{"compound": "monoclinic W5Mo7 (100) surface", "space_group": "#12", "system": "20.0 Å thick film", "method": "PBEsol", "WF [eV]": 4.72}
{"compound": "monoclinic Pd5Au (100) surface", "space_group": "#12", "system": "4.5 Å thick film", "method": "r²SCAN", "WF [eV]": 5.33}